Computed values

Task: estimate the LAK on r2SCAN geometries result for a Zn atom (bonded to 4 O and 1 H; to 4 O without the defect; 1.88 Å from the defect) at an O vacancy holding one H (charge -1; as H on metal; the missing O was bonded to 1 In, 1 Ga and 1 Zn; nearest metals Ga at 1.8 Å, Zn at 2.1 Å, In at 2.6 Å, Zn at 2.7 Å and Zn at 3.3 Å) in am-InGaZnO$_4$ (remark: such values missed their lab check; a learned potential made the glass; it may ionize in a larger cell; metals trap two of the electrons, and in HSE06 such forms are almost never as stable as charge +1; includes a lasting rearrangement of the glass).
Answer: quadrupole coupling C_Q of ⁶⁷Zn 31.7 MHz